Simulation summary

Q: What does DFT-PBEsol give for Mo2TaNb3Al2C6 (space group Pm)?
A: The atomic volume is 11.5 A^3/atom.

Task: estimate the PBEsol+D3(BJ) result for Al-site Hg in NiAs-type AlP (space group P63/mmc) (substitution level 1/18).
Answer: DOS within ~0.4 eV of EF 0.239 states/eV per atom

Q: What does PET-MAD-S 1.6 (machine-learned potential) give for B4P2AsSb (space group Cm)?
A: The atomic volume is 13.6 A^3/atom.

Task: estimate the PET-OMAD-S (machine-learned potential) result for Ba12Al2Zn (space group I4/m).
Answer: stiffness matrix element C44 10.21 GPa, highest phonon frequency at q = 0 for the cell used in the calculation 172.7 cm⁻¹, formation energy referenced to the I4/m phases of Ba4Al and Ba4Zn 0.378 meV/atom, νH 0.196, longitudinal wave speed cL in a polycrystal 2.153 km/s and S-wave velocity of the polycrystalline material 1.324 km/s

Q: What does DFT-HSE06 give for the (100) surface of Y2HfGa2 (space group P4/mbm) (10.9 Å film) (remark: doubtful: it includes the strain energy of another functional's geometry)?
A: The surface formation energy is 1.75 J/m².

Task: estimate the DFT-PBEsol result for Zr substituting for Bi in AgP2BiS6 (space group P-1) (1 in 4).
Answer: net magnetic moment of the simulation cell (spin only) 1 μ_B and largest atomic spin magnetic moment 0.379 μ_B

Q: What does DFT-HSE06 give for the (001) surface of MgGaAs (space group C2) (15.0 Å thin film)?
A: The WF is 3.33 eV.

Q: What does DFT (LDA) give for Sc3InGaN5 (space group Imm2) (remark: doubtful: it includes the strain energy of another functional's geometry)?
A: The enthalpy of formation is -1.62 eV atom⁻¹.

Q: What does DFT-HSE06 give for a neutral vacancy on the Ir sublattice in Sc3Ir2Sn (space group P4/mmm) (24-site supercell)?
A: The DOS within ~0.4 eV of EF is 0.402 states/eV per atom.

Task: estimate the DFT-HSE06 result for the (100) surface of Ba2CaReO6 (space group I4/m) (11.8 Å thin film).
Answer: WF 2.70 eV

Task: estimate the PET-OMat-S (machine-learned potential) result for BaMg6Ag2 (space group P4/mmm).
Answer: stiffness matrix element C44 24.30 GPa and νH 0.342

Q: What does DFT-HSE06 give for the (100) surface of MgAgCu2 (space group I4/mmm) (7.7 Å film) (remark: doubtful: the k-mesh, or the interpolation on it, may be too coarse)?
A: The WF is 3.86 eV.

Q: What does DFT-PBEsol give for Sr2PoS (space group P4/mmm)?
A: The average electronic part of the relative permittivity is 6.027, the orientationally averaged refractive index in the long-wavelength limit is 2.455 and the optical birefringence (extraordinary minus ordinary) is -0.053.

Task: estimate the DFT-HSE06 result for a neutral Ca-on-Au antisite (site 4 of 5) in BaCaAu10 (space group Pmmm) (24-atom cell).
Answer: DOS within ~0.4 eV of EF 0.342 states/eV per atom

Task: estimate the r2SCAN+rVV10 result for NiGaSi2O6 (space group R3).
Answer: magnetic moment 0.11 μ_B/atom

Q: What does rVV10 give for a sheet of Hf2VS6 (space group R-3) (2-layer stack)?
A: The calculated E_gap is 0.00 eV.

Task: estimate the DFT (LDA) result for the (0001) surface of Co3Ni3Cu (space group P63/m) (10.0 Å thin film).
Answer: calculated E_gap 0.00 eV

Task: estimate the DFT-r2SCAN result for a neutral Nb antisite on the W site in ZrNbW4 (space group F-43m) (pure-element reservoirs, 24-atom supercell).
Answer: energy of formation 0.03 eV

Q: What does DFT-r2SCAN give for Ba2CaNbO6 (space group C2/m)?
A: The shortest nearest-neighbor distance is 1.987 Å.

Q: What does r2SCAN+SOC give for a neutral P vacancy (site 2 of 2) in Ga7P2AsSb4 (space group R3m) (42-atom cell, from the pure elements) (remark: doubtful: it includes the strain energy of another functional's geometry)?
A: The energy of formation is 2.51 eV.

Q: What does DFT-HSE06 give for Sc2Te3 (space group R-3)?
A: The calculated Eg^dir is 1.119 eV and the orientationally averaged effective hole mass (harmonic average) is 0.223 m_e.

Task: estimate the MS-B86bl result for the (110) surface of Au2GaSn2 (space group Cmc21) (8.1 Å thin film).
Answer: DOS within ~0.2 eV of EF 0.385 states/eV per atom

Q: What does HSE12s give for Ca2LaZn2Ga2 (space group R-3m)?
A: The DOS within ~0.4 eV of EF is 0.416 states/eV per atom.

Q: What does MEAM (force field) give for Mn4FeNi15 (space group P4/mmm)?
A: The B0 is 178 GPa.